DFT results

We ran LAK on r2SCAN geometries on an O atom (bonded to 3 Ga; 3.51 Å from the defect) at interstitial H (charge -1; as H on metal; nearest metals Zn at 1.6 Å, Ga at 1.7 Å, Ga at 3.0 Å, Ga at 3.1 Å and Ga at 3.6 Å) in amorphous GaZnO_x (Ga/Zn = 5/1) (remark: such values missed their lab check; a learned potential made the glass; usually not the lowest form at this charge) and found that its ¹⁷O NMR quadrupolar coupling parameter C_Q is 5.78 MHz.

When an O atom (bonded to 1 Ga and 3 Zn; 3.12 Å from the defect) at an O vacancy (charge 0; the missing O was bonded to 4 Zn; nearest metals Zn at 1.4 Å, Zn at 1.4 Å, Zn at 1.7 Å, Zn at 3.1 Å and Zn at 3.4 Å) in amorphous GaZnO_x (Ga/Zn = 1/2) is calculated with HSE06 on r2SCAN geometries (remark: such values missed their lab check; a learned potential made the glass), the ¹⁷O NMR quadrupolar coupling parameter C_Q is -2.26 MHz.

We ran LAK on r2SCAN geometries on an O atom (bonded to 2 In and 2 Zn; 3.76 Å from the defect) at an O vacancy (charge 0; the missing O was bonded to 5 Zn; nearest metals Zn at 1.7 Å, Zn at 1.8 Å, Zn at 2.0 Å, Zn at 2.1 Å and Zn at 2.5 Å) in amorphous InZnO_x (In/Zn = 1/2) (remark: such values missed their lab check; a learned potential made the glass; it may ionize in a larger cell) and found that its ¹⁷O NMR quadrupolar coupling parameter C_Q is 2.08 MHz.

We ran LAK on r2SCAN geometries on an O atom (bonded to 3 Ga; 3.05 Å from the defect) at interstitial H (charge -1; as a hydroxyl; nearest metals Ga at 2.3 Å, Ga at 2.6 Å, In at 2.7 Å, Ga at 2.8 Å and Ga at 3.1 Å) in amorphous In-Ga oxide (In:Ga = 1:5) (remark: such values missed their lab check; a learned potential made the glass; metals trap two of the electrons, and in HSE06 such forms are almost never as stable as charge +1) and found that its ¹⁷O NMR quadrupolar coupling parameter C_Q is 4.54 MHz.

When an O atom (bonded to 3 In; 3.08 Å from the defect) at interstitial H (charge -1; as a hydroxyl; nearest metals Ga at 2.5 Å, In at 2.6 Å, In at 2.6 Å, Ga at 2.6 Å and In at 3.1 Å) in amorphous In-Ga-Zn oxide (In:Ga:Zn = 3:1:1) is calculated with HSE06 on r2SCAN geometries (remark: such values missed their lab check; a learned potential made the glass; metals trap two of the electrons, and in HSE06 such forms are almost never as stable as charge +1), the ¹⁷O NMR quadrupolar coupling parameter C_Q is 4.75 MHz.

When an O atom (bonded to 2 Ga and 1 Zn; 2.99 Å from the defect) at interstitial H (charge -1; as a hydroxyl; nearest metals Zn at 2.5 Å, Zn at 2.5 Å, Zn at 3.3 Å, Zn at 3.4 Å and Zn at 3.6 Å) in amorphous GaZnO_x (Ga/Zn = 1/5) is calculated with HSE06 on r2SCAN geometries (remark: such values missed their lab check; a learned potential made the glass; it may ionize in a larger cell; metals trap two of the electrons, and in HSE06 such forms are almost never as stable as charge +1), the ¹⁷O NMR quadrupolar coupling parameter C_Q is 5.85 MHz.

When an O atom (bonded to 3 In and 1 Ga; 3.07 Å from the defect) at an O vacancy holding one H (charge -1; as H on metal; the missing O was bonded to 3 In; nearest metals In at 1.9 Å, In at 2.0 Å, In at 2.4 Å, In at 3.0 Å and Ga at 3.5 Å) in In-Ga-Zn oxide (amorphous, 3:2:1 metal atomic ratio) is calculated with DFT (r2SCAN) (remark: such values missed their lab check; a learned potential made the glass; metals trap two of the electrons, and in HSE06 such forms are almost never as stable as charge +1), the ¹⁷O NMR quadrupolar coupling parameter C_Q is 1.58 MHz and the ηQ is 0.77.

We ran LAK on r2SCAN geometries on an O atom (bonded to 3 In and 1 Zn; 3.51 Å from the defect) at interstitial H (charge -1; as H on metal; nearest metals In at 1.9 Å, In at 2.0 Å, Zn at 2.7 Å, In at 2.9 Å and In at 3.5 Å) in amorphous InZnO_x (In/Zn = 5/1) (remark: such values missed their lab check; a learned potential made the glass; usually not the lowest form at this charge; includes a lasting rearrangement of the glass) and found that its ¹⁷O NMR quadrupolar coupling parameter C_Q is -2.44 MHz.

When an O atom (bonded to 3 In and 1 Zn; 3.16 Å from the defect) at an O vacancy with one H 3.6 Å away (charge -1; as H on metal; the missing O was bonded to 3 In and 1 Ga; the metals nearest to the vacant site are Zn at 1.5 Å, Ga at 1.6 Å, In at 2.5 Å, Zn at 2.8 Å and Zn at 3.5 Å) in In-Ga-Zn oxide (amorphous, 3:1:2 metal atomic ratio) is calculated with HSE06 on r2SCAN geometries (remark: such values missed their lab check; a learned potential made the glass; it may ionize in a larger cell; metals trap two of the electrons, and in HSE06 such forms are almost never as stable as charge +1), the ¹⁷O NMR quadrupolar coupling parameter C_Q is -2.20 MHz.

When an O atom (bonded to 1 In and 2 Ga; 3.75 Å from the defect) at interstitial H (charge +1; as a hydroxyl; nearest metals Ga at 2.4 Å, In at 2.5 Å, In at 2.5 Å, Zn at 2.7 Å and Ga at 2.9 Å) in In-Ga-Zn oxide (amorphous, 1:3:2 metal atomic ratio) is calculated with HSE06 on r2SCAN geometries (remark: such values missed their lab check; a learned potential made the glass), the ¹⁷O NMR quadrupolar coupling parameter C_Q is 5.44 MHz.

We ran LAK on r2SCAN geometries on an O atom (bonded to 1 In and 3 Zn; 3.89 Å from the defect) at interstitial H (charge -1; as H on metal; nearest metals Zn at 1.7 Å, Zn at 1.7 Å, Zn at 2.9 Å, Zn at 3.1 Å and Zn at 3.2 Å) in amorphous InZnO_x (In/Zn = 1/5) (remark: such values missed their lab check; a learned potential made the glass; usually not the lowest form at this charge) and found that its ¹⁷O NMR quadrupolar coupling parameter C_Q is 2.34 MHz.

When an O atom (bonded to 1 In, 1 Ga and 1 Zn; 2.78 Å from the defect) at an O vacancy holding one H (charge +1; as H on metal; the missing O was bonded to 1 In, 1 Ga and 2 Zn; nearest metals Ga at 1.8 Å, Zn at 2.2 Å, In at 2.5 Å, Zn at 2.9 Å and Ga at 3.2 Å) in In-Ga-Zn oxide (amorphous, 1:1:2 metal atomic ratio) is calculated with LAK on r2SCAN geometries (remark: such values missed their lab check; a learned potential made the glass), the ¹⁷O NMR quadrupolar coupling parameter C_Q is 3.18 MHz.

We ran HSE06 on r2SCAN geometries on an O atom (bonded to 1 In and 3 Zn at 1.95 to 2.18 Å) in amorphous InZnO_x (In/Zn = 2/1) (undefected host, quenched structure no. 4) (remark: such values missed their lab check; a learned potential made the glass) and found that its ¹⁷O NMR quadrupolar coupling parameter C_Q is 3.02 MHz.

When an O atom (bonded to 2 Ga and 1 Zn; 3.97 Å from the defect) at interstitial H (charge +1; as a hydroxyl; nearest metals Zn at 2.3 Å, Ga at 2.4 Å, Ga at 2.9 Å, Zn at 3.0 Å and Ga at 3.1 Å) in amorphous GaZnO_x (Ga/Zn = 2/1) is calculated with DFT (r2SCAN) (remark: such values missed their lab check; a learned potential made the glass; includes a lasting rearrangement of the glass), the ¹⁷O NMR quadrupolar coupling parameter C_Q is 5.62 MHz and the ηQ is 0.82.

When an O atom (bonded to 4 In; 2.85 Å from the defect) at an O vacancy holding one H (charge +1; as H on metal; the missing O was bonded to 4 In; nearest metals In at 2.0 Å, In at 2.4 Å, In at 2.5 Å, In at 2.6 Å and In at 3.4 Å) in In₂O₃ (amorphous) is calculated with HSE06 on r2SCAN geometries (remark: such values missed their lab check; a learned potential made the glass), the ¹⁷O NMR quadrupolar coupling parameter C_Q is -1.86 MHz.

When an O atom (bonded to 1 In and 2 Zn; to 1 In and 3 Zn without the defect; 2.70 Å from the defect) at interstitial H (charge -1; as H on metal; nearest metals Zn at 1.6 Å, Zn at 1.7 Å, Zn at 2.8 Å, Zn at 2.8 Å and Ga at 3.0 Å) in amorphous In-Ga-Zn oxide (In:Ga:Zn = 2:1:3) is calculated with HSE06 on r2SCAN geometries (remark: such values missed their lab check; a learned potential made the glass; usually not the lowest form at this charge), the ¹⁷O NMR quadrupolar coupling parameter C_Q is 4.08 MHz.

When an O atom (bonded to 1 Ga and 2 Zn; 3.44 Å from the defect) at an O vacancy holding two H (charge +2; as one H on metal and a hydroxyl; the missing O was bonded to 2 Ga and 1 Zn; nearest metals Zn at 1.7 Å, Ga at 1.8 Å, Ga at 3.0 Å, Ga at 3.1 Å and Ga at 3.6 Å) in amorphous GaZnO_x (Ga/Zn = 1/1) is calculated with LAK on r2SCAN geometries (remark: such values missed their lab check; a learned potential made the glass; includes a lasting rearrangement of the glass), the ¹⁷O NMR quadrupolar coupling parameter C_Q is 3.86 MHz.

When an O atom (bonded to 3 Ga at 1.86 to 1.88 Å) in In-Ga-Zn oxide (amorphous, 1:4:1 metal atomic ratio) (undefected host, quenched structure no. 6) is calculated with HSE06 on r2SCAN geometries (remark: such values missed their lab check; a learned potential made the glass), the ¹⁷O NMR quadrupolar coupling parameter C_Q is 6.68 MHz.

When an O atom (bonded to 3 In and 1 Ga; 3.74 Å from the defect) at an O vacancy holding two H (charge +2; as one H on metal and a hydroxyl; the missing O was bonded to 3 In and 1 Ga; nearest metals Ga at 2.0 Å, In at 2.1 Å, In at 2.2 Å, In at 2.4 Å and In at 3.6 Å) in amorphous InGaO_x (In/Ga = 3/1) is calculated with HSE06 on r2SCAN geometries (remark: such values missed their lab check; a learned potential made the glass), the ¹⁷O NMR quadrupolar coupling parameter C_Q is 2.17 MHz.

We ran DFT (r2SCAN) on an O atom (bonded to 1 In, 2 Ga and 1 Zn; to 1 In and 2 Ga without the defect; 3.69 Å from the defect) at interstitial H (charge -1; as a hydroxyl; nearest metals Ga at 2.5 Å, In at 2.7 Å, In at 2.8 Å, In at 3.0 Å and Ga at 3.0 Å) in In-Ga-Zn oxide (amorphous, 2:3:1 metal atomic ratio) (remark: such values missed their lab check; a learned potential made the glass; it may ionize in a larger cell; metals trap two of the electrons, and in HSE06 such forms are almost never as stable as charge +1) and found that its ¹⁷O NMR quadrupolar coupling parameter C_Q is 2.09 MHz and its ηQ is 0.66.

When an O atom (bonded to 1 In, 1 Ga and 2 Zn; 3.49 Å from the defect) at interstitial H (charge +1; as a hydroxyl; nearest metals Zn at 2.2 Å, Zn at 2.4 Å, Ga at 2.4 Å, In at 2.7 Å and Zn at 2.8 Å) in In-Ga-Zn oxide (amorphous, 1:3:6 metal atomic ratio) is calculated with LAK on r2SCAN geometries (remark: such values missed their lab check; a learned potential made the glass), the ¹⁷O NMR quadrupolar coupling parameter C_Q is 2.59 MHz.

We ran HSE06 on r2SCAN geometries on an O atom (bonded to 1 Ga and 2 Zn; 3.92 Å from the defect) at interstitial H (charge -1; as a hydroxyl; nearest metals Zn at 2.6 Å, Zn at 2.6 Å, In at 2.6 Å, In at 2.6 Å and Ga at 2.7 Å) in In-Ga-Zn oxide (amorphous, 5:1:3 metal atomic ratio) (remark: such values missed their lab check; a learned potential made the glass; metals trap two of the electrons, and in HSE06 such forms are almost never as stable as charge +1; includes a lasting rearrangement of the glass) and found that its ¹⁷O NMR quadrupolar coupling parameter C_Q is 2.03 MHz.

We ran DFT (r2SCAN) on an O atom (bonded to 1 In and 2 Ga; to 2 In and 2 Ga without the defect; 2.75 Å from the defect) at interstitial H (charge +1; as a hydroxyl; nearest metals In at 2.4 Å, In at 2.4 Å, In at 3.0 Å, Ga at 3.1 Å and Ga at 3.1 Å) in amorphous In-Ga oxide (In:Ga = 2:1) (remark: such values missed their lab check; a learned potential made the glass) and found that its ¹⁷O NMR quadrupolar coupling parameter C_Q is 4.73 MHz and its ηQ is 0.48.

When an O atom (bonded to 1 In and 2 Ga; 3.83 Å from the defect) at interstitial H (charge +1; as a hydroxyl; nearest metals Ga at 2.4 Å, Ga at 2.5 Å, In at 3.0 Å, Ga at 3.2 Å and Ga at 3.3 Å) in amorphous InGaO_x (In/Ga = 1/2) is calculated with LAK on r2SCAN geometries (remark: such values missed their lab check; a learned potential made the glass; includes a lasting rearrangement of the glass), the ¹⁷O NMR quadrupolar coupling parameter C_Q is 4.95 MHz.

We ran LAK on r2SCAN geometries on an O atom (bonded to 1 In and 2 Zn; 2.96 Å from the defect) at interstitial H (charge +1; as a hydroxyl; nearest metals Zn at 2.5 Å, Zn at 2.6 Å, Zn at 2.6 Å, In at 2.6 Å and In at 2.8 Å) in amorphous InZnO_x (In/Zn = 1/1) (remark: such values missed their lab check; a learned potential made the glass) and found that its ¹⁷O NMR quadrupolar coupling parameter C_Q is 3.94 MHz.

When an O atom (bonded to 1 In and 2 Zn; 3.32 Å from the defect) at an O vacancy (charge +2; the missing O was bonded to 4 Zn; nearest metals Zn at 2.3 Å, Zn at 2.4 Å, Zn at 2.4 Å, Zn at 3.3 Å and Zn at 3.4 Å) in InGaZnO₄ (amorphous) is calculated with HSE06 on r2SCAN geometries (remark: such values missed their lab check; a learned potential made the glass; the sign means little, as η is near 1), the ¹⁷O NMR quadrupolar coupling parameter C_Q is 4.38 MHz.

We ran DFT (r2SCAN) on an O atom (bonded to 2 In, 1 Ga and 1 Zn; 3.52 Å from the defect) at an O vacancy (charge 0; the missing O was bonded to 2 In, 1 Ga and 1 Zn; nearest metals Zn at 1.7 Å, Ga at 2.0 Å, In at 2.4 Å, In at 2.6 Å and Ga at 3.2 Å) in In-Ga-Zn oxide (amorphous, 4:1:1 metal atomic ratio) (remark: such values missed their lab check; a learned potential made the glass) and found that its ¹⁷O NMR quadrupolar coupling parameter C_Q is -2.57 MHz and its ηQ is 0.11.

When an O atom (bonded to 2 In and 1 Ga at 1.82 to 2.13 Å) in In-Ga-Zn oxide (amorphous, 10:1:1 metal atomic ratio) (undefected host, quenched structure no. 5) is calculated with HSE06 on r2SCAN geometries (remark: such values missed their lab check; a learned potential made the glass), the ¹⁷O NMR quadrupolar coupling parameter C_Q is 5.99 MHz.

When an O atom (bonded to 3 Ga; 3.86 Å from the defect) at interstitial H (charge -1; as a hydroxyl; nearest metals Ga at 2.3 Å, Ga at 2.3 Å, Ga at 2.4 Å, Ga at 2.5 Å and Ga at 2.9 Å) in Ga₂O₃ (amorphous) is calculated with LAK on r2SCAN geometries (remark: such values missed their lab check; a learned potential made the glass; metals trap two of the electrons; includes a lasting rearrangement of the glass), the ¹⁷O NMR quadrupolar coupling parameter C_Q is 4.37 MHz.

When an O atom (bonded to 1 In, 1 Ga and 2 Zn; 3.04 Å from the defect) at an O vacancy holding one H (charge +1; as H on metal; the missing O was bonded to 2 In and 1 Ga; nearest metals In at 2.0 Å, Ga at 2.0 Å, In at 2.1 Å, Ga at 3.2 Å and Zn at 3.6 Å) in In-Ga-Zn oxide (amorphous, 2:1:2 metal atomic ratio) is calculated with DFT (r2SCAN) (remark: such values missed their lab check; a learned potential made the glass; includes a lasting rearrangement of the glass; the sign means little, as η is near 1), the ¹⁷O NMR quadrupolar coupling parameter C_Q is 2.21 MHz and the ηQ is 0.91.

When an O atom (bonded to 2 In and 1 Ga; 3.83 Å from the defect) at an O vacancy (charge +2; the missing O was bonded to 1 In and 2 Ga; nearest metals In at 2.2 Å, Ga at 2.4 Å, Ga at 2.8 Å, In at 2.9 Å and In at 3.4 Å) in amorphous InGaO_x (In/Ga = 1/1) is calculated with HSE06 on r2SCAN geometries (remark: such values missed their lab check; a learned potential made the glass; includes a lasting rearrangement of the glass), the ¹⁷O NMR quadrupolar coupling parameter C_Q is 5.27 MHz.

We ran LAK on r2SCAN geometries on an O atom (bonded to 2 In and 1 Zn; 2.76 Å from the defect) at an O vacancy with one H 2.5 Å away (charge -1; as H on metal; the missing O was bonded to 3 In; the metals nearest to the vacant site are In at 1.9 Å, In at 2.2 Å, In at 2.4 Å, In at 2.5 Å and Ga at 3.6 Å) in In-Ga-Zn oxide (amorphous, 5:1:6 metal atomic ratio) (remark: such values missed their lab check; a learned potential made the glass; it may ionize in a larger cell; metals trap two of the electrons, and in HSE06 such forms are almost never as stable as charge +1; includes a lasting rearrangement of the glass) and found that its ¹⁷O NMR quadrupolar coupling parameter C_Q is 4.82 MHz.